First-principles data

| formula | system | functional | remark | result |
|---|---|---|---|---|
| bare Ru(0001) | band of the antisymmetric Ru-N stretch of NH2 bonded to two Ru (one mode per cell) at the reacting site after the step NH3 → NH2* + H* (NH3 dissociates at a bond to H), 1.0 nm² cell | rev-vdW-DF2 | not checked against measurements; the product may have lower forms | infrared intensity (per cell, field normal to the surface) 0.0 km/mol |
| β-Si3N4(0001) with surface densities of 6.0 nm⁻² for NH2 and 6.0 nm⁻² for NH | band of the twist of NH2 bonded to two Si (mixed with the Mo-N stretch of N bonded to Mo and Si; the higher in wavenumber of 2 such; one mode per cell) at the reacting site after the step N-MoF5* + NH3 → N-MoF4(NH2)* + HF (earlier: MoF6 binds at N-H and loses F as HF; one surface proton had also moved), 1.5 nm² supercell | DFT-PBEsol | not checked against measurements; the product may have lower forms | infrared intensity (per cell, field normal to the surface) 28 km/mol |
| Si(100)-(2×1) with coadsorbed OH and H (one pair per dimer, all OH along one edge of the dimer row) | band of the symmetric C-H stretch of CH3 bonded to Si (3 modes per cell) at the reacting site after the step O-H* + SiMe3(NMe2) → O-SiMe3* + HNMe2, 1.2 nm² supercell | r2SCAN+rVV10 | not checked against measurements; this method's intensities are noisy on Si and Ge, and weak ones by twofold or more; the product may have lower forms | infrared intensity (per cell, field normal to the surface) 3.8 km/mol |
| SiO2(101) (α-cristobalite, 4.9 single silanols/nm²) | band of the Hf-O stretch of OH bonded to Hf (one mode per cell) at the reacting site after the step Hf-O-H* + SiH3(NiPr2) → Hf-O-SiH3* + HNiPr2 (earlier: HfCl4 binds at O-H and loses Cl as HCl, then H2O replaces the grafted group's Cl with OH, releasing HCl (three times)), 1.6 nm² supercell | DFT-PBEsol | not checked against measurements; the product may have lower forms; less sure, as it couples to atoms that were held; rough, from few k-points | infrared intensity (per cell, summed over both in-plane directions) 230 km/mol |
| amorphous Ta2O5 surface with 4.7 OH groups per nm² | band of the Ta-O stretch of OH bonded to Ta (the higher in wavenumber of 2 such; 3 modes per cell), 1.3 nm² supercell | DFT-PBEsol | not checked against measurements; one small patch, and a learned potential made the glass | infrared intensity (per cell, field normal to the surface) 150 km/mol |
| hydroxylated m-HfO2(-111) with 2.3 terminal and 2.3 bridging OH groups per nm² | band of the skeletal bend at Hf bonded to F and six O (mixed with the skeletal bend at W bonded to five F and two O; the 2nd highest in wavenumber of 4 such; one mode per cell) at the reacting site after the step O-H* + WF6 → O-WF5* + HF, 1.3 nm² supercell | DFT-PBEsol | not checked against measurements; the product may have lower forms | infrared intensity (per cell, field normal to the surface) 1.5 km/mol |
| GaN(0001) slab with its topmost Ga atoms present as 75% Ga–NH2 and 25% Ga–NH3 | band of the umbrella of NH3 bonded to Ga (3 modes per cell), 1.0 nm² supercell | r2SCAN+rVV10 | not checked against measurements; the slab has an unscreened polarization field | infrared intensity (per cell, field normal to the surface) 110 km/mol |